Ti11PbAu4 (space group I41/amd), far pair
functional: HSE06
remark: doubtful: it includes the strain energy of another functional's geometry
energy of the pair relative to the two isolated defects: -0.272 eV

Ga₂Al₁₀SiAs₅Sb₆ (space group P3m1), middle pair
functional: PET-OMat-S (machine-learned potential)
remark: doubtful: the cells may differ in a second way, such as a distortion that only some of them made, so their differences needn't come from the stated change
energy of the pair relative to the two isolated defects: 0.129 eV

Hf₃Nb₆Al₅Hg (space group Pmc2₁), distant pair
functional: HSE06
remark: doubtful: it includes the strain energy of another functional's geometry
energy of the pair relative to the two isolated defects: -0.032 eV

Fe₁₁Ni₂Co₂Pt (space group P4/mmm), middle pair
functional: HSE06
remark: doubtful: it includes the strain energy of another functional's geometry
energy of the pair relative to the two isolated defects: 0.460 eV

Ta₂Sn₄Pt₂PSe₁₅ (space group Pm), middle pair
functional: r2SCAN
remark: doubtful: it includes the strain energy of another functional's geometry
energy of the pair relative to the two isolated defects: -0.270 eV

Sc7BiTe2Se2 (space group P1), middle pair
functional: vdW-DF3-opt1
remark: doubtful: it includes the strain energy of another functional's geometry
energy of the pair relative to the two isolated defects: -1.641 eV

Ca3Mg3Pd5AuGa6 (space group P31m), middle pair
functional: r2SCAN+SOC
remark: doubtful: it includes the strain energy of another functional's geometry
energy of the pair relative to the two isolated defects: 0.058 eV

Ca₂Ta₂₅C₂₇ (space group Immm), near pair
functional: PBEsol
remark: doubtful
energy of the pair relative to the two isolated defects: 0.110 eV

Y₇LuAsP₃Te₄ (space group C2), middle pair
functional: HSE06
remark: doubtful: it includes the strain energy of another functional's geometry
energy of the pair relative to the two isolated defects: -0.005 eV

Ni₁₁AsSi₄ (space group Amm2), near pair
functional: OFR2
remark: doubtful: it includes the strain energy of another functional's geometry
energy of the pair relative to the two isolated defects: 0.137 eV

Zr₇TaHg₈ (space group C2/m), distant pair
functional: PET-OMat-S (machine-learned potential)
remark: doubtful: the cell, or its vacuum, may be too small for this result
energy of the pair relative to the two isolated defects: -0.039 eV

Na₄Ca₂Ge₂ICl₁₁ (space group P1), near pair
functional: r2SCANh
remark: doubtful: it includes the strain energy of another functional's geometry
energy of the pair relative to the two isolated defects: -0.008 eV

In₆GaSnP₆ (space group P1), near pair
functional: r2SCAN
energy of the pair relative to the two isolated defects: -1.049 eV

NaAl₁₁N₁₂ (space group P1), middle pair
functional: PBEsol
remark: doubtful: the cell, or its vacuum, may be too small for this result
energy of the pair relative to the two isolated defects: -0.229 eV

Zn4NiP7 (space group P1), close pair
functional: HSE06
remark: doubtful: it includes the strain energy of another functional's geometry
energy of the pair relative to the two isolated defects: -1.824 eV

Ta9Pd25Si2 (space group Immm), middle pair
functional: MS-B86bl
remark: doubtful: it includes the strain energy of another functional's geometry
energy of the pair relative to the two isolated defects: 0.213 eV

Ba₄BO₇ (space group P1), near pair
functional: HSE06
remark: doubtful: it includes the strain energy of another functional's geometry
energy of the pair relative to the two isolated defects: 5.018 eV

Sc4In2Al2ON7 (space group Cm), middle pair
functional: N12
remark: doubtful: it includes the strain energy of another functional's geometry
energy of the pair relative to the two isolated defects: 0.285 eV

BeSe₈ (space group P1), near pair
functional: LDA
remark: doubtful: it includes the strain energy of another functional's geometry
energy of the pair relative to the two isolated defects: -0.269 eV

Cd₈PS₅Te₂ (space group P4̄2m), distant pair
functional: MACE-MPA-0+D3(BJ) (machine-learned potential)
energy of the pair relative to the two isolated defects: 0.190 eV

Ag₁₀Au₂AlSn₃ (space group P4mm), middle pair
functional: r2SCAN
energy of the pair relative to the two isolated defects: 0.110 eV

Sr₂Ca₂La₄In₇Sn (space group Cm), near pair
functional: GAM
remark: doubtful: it includes the strain energy of another functional's geometry
energy of the pair relative to the two isolated defects: 0.035 eV

SnPt₁₁Al₄ (space group Pm), distant pair
functional: r2SCAN
remark: doubtful: the cells may differ in a second way, such as a distortion that only some of them made, so their differences needn't come from the stated change
energy of the pair relative to the two isolated defects: 0.545 eV

Sc2PdPt8Bi (space group I4/mmm), far pair
functional: SevenNet-0 (machine-learned potential)
energy of the pair relative to the two isolated defects: 0.009 eV